DFT results

Formula; Symmetry; Case; observed; Method; Remark; Result
triclinic Ga₂Al₃SeI₉; No. 1; -; -; r²SCAN; -; theoretical band gap E_g 3.63 eV
monoclinic BiTaO₄ (bismuth tantalum oxide); No. 15; -; -; HSE06; -; "ε_∞ 5.07; frequency of the lowest Γ-point optical mode 40 1/cm; highest optical phonon frequency for q → 0 including the nonanalytic term 915 1/cm"
orthorhombic PbSn₃O₈ (lead tin oxide); No. 71; -; -; r2SCAN+rVV10; -; theoretical direct band gap 0.93 eV
orthorhombic HoScHg intermetallic; No. 62; -; -; PBEsol; -; bulk elastic modulus 73 GPa
tetragonal CuMg₅O₆ (copper magnesium oxide); No. 123; -; -; r2SCAN+U; -; heat of formation -2.64 eV per atom
monoclinic LiMg₂GeP₃; No. 9; -; -; TASK; -; theoretical band gap E_g 1.20 eV
tetragonal XeF₂; No. 139; -; density 4.32 g/cm³ (tetragonal, single crystal, from unit cell, X-ray and neutron diffraction); r2SCAN+D4; -; "ρ 4.47 g/cc; energy above the lowest-energy combination of other phases -20 meV per atom"
orthorhombic SrMn₂OTe₂; No. 59; -; -; r2SCAN+rVV10; -; "ρ 5.10 g/cc; energy above the lowest-energy combination of other phases -4 meV per atom; cohesive energy 4.31 eV per atom"
LiAuGe2Cl6; P1; -; -; r²SCAN; -; "ρ 3.32 g/cc; energy above the lowest-energy combination of other phases 25 meV per atom; cohesive energy 3.13 eV per atom"
Sr6Mg23Zn; Fm-3m; (110) surface; -; r²SCAN; -; surface energy 0.70 J/m²
orthorhombic FeRuSi₄ (iron ruthenium silicide); No. 64; (001) slab, no spin; -; r²SCAN; may be polar; surface energy 2.10 J/m²
rhombohedral Dy₂Ir₃Al intermetallic; No. 166; (01-15) slab; -; r²SCAN; -; work function 3.73 eV
InGaHf3N3SeCl; P-3; -; -; r2SCAN+rVV10; -; heat of formation -1.59 eV per atom
trigonal AlGe₂Te; No. 164; carriers: both; -; HSE06; -; "HSE06 minimum direct VB1–VB2 splitting near the VBM 0.09 eV; HSE06 contrast between electron and hole directions 38.6; HSE06 mean effective mass m* of the heavier charge carrier 0.32 mₑ"
orthorhombic K₂Hf₃O₆(O₂); No. 59; -; -; r2SCAN0, of the electrons alone, at long wavelengths; -; "double refraction 0.072; refractive index n 1.639"
trigonal LiBiSe₂ (lithium bismuth selenide); No. 164; -; -; r2SCAN+rVV10, quasi-harmonic to first order; -; "direction-averaged linear expansion coefficient α_L(300 K) computed with the r2SCAN functional 29.4 10⁻⁶/K; thermodynamic Gruneisen parameter γ_th at room temperature from the r2SCAN meta-GGA 2.11; r2SCAN thermal pressure coefficient at room temperature 3.48 MPa/K"